First-principles data

[r2SCAN] ZnGaInO4 in P2/m, monoclinic, vacancy-H pair (V(Ga)–H(i)), row-ordered Ga/Zn, charge state -2: Bader charge of one Zn atom 3.2 Å from the defect center = 1.35 e, Bader charge of one Zn atom 3.3 Å from the defect center = 1.34 e, Bader charge of one In atom 3.4 Å from the defect center = 1.92 e, average partial charge from Bader analysis of 2 oxygen atoms 3.6 Å away from the defect center = -1.29 e, average partial charge from Bader analysis of 2 zinc atoms 3.7 Å away from the defect center = 1.32 e, average partial charge from Bader analysis of 2 oxygen atoms 4.1 Å away from the defect center = -1.32 e
[r²SCAN-D4//ωB97X-D3(BJ)] gas-phase ion-pair formation e⁻ + Zr(OMe)4 → Zr(OMe)3⁺ + OCH3⁻ + e⁻ (remark: not checked against measurements): 0 K thermochemical limit for the reaction = 9.08 eV
[rev-vdW-DF2] Al(C2H5)2Br adsorbed on Al/Sc-terminated Al3Sc(111) (remark: some starts fell apart, so it may be short-lived): shortest Al-Al bond length at the adsorbate/surface interface = 2.89 Å, shortest Al-Sc distance (adsorbate Al, surface Sc) = 3.28 Å, shortest Br-Sc distance (adsorbate Br, surface Sc) = 2.70 Å, aluminum–bromine bond length in the adsorbate = 2.48 Å, aluminum–carbon bond length in the adsorbate = 2.01 Å, length of the C–C bond in the adsorbed state = 1.53 Å
[harmonic transition-state theory on optB88-vdW//rev-vdW-DF2] surface reaction Zn(C2H5)(ads) + RuF5(ads) → Zn(C2H5)F(ads) + RuF4(ads) on Ru(0001) (remark: the same calculation in rev-vdW-DF2 missed its lab check on barriers; further bonds break past the saddle): lg(k_f/s⁻¹) at 200 °C, site-normalised, unit coverages = 12.4, lg(k_f/s⁻¹) at 300 °C, site-normalised, unit coverages = 12.4, lg(k_f/s⁻¹) at 400 °C, site-normalised, unit coverages = 12.4, log10(k_rev/s⁻¹) at 300 °C, per site at unit coverages = 8.4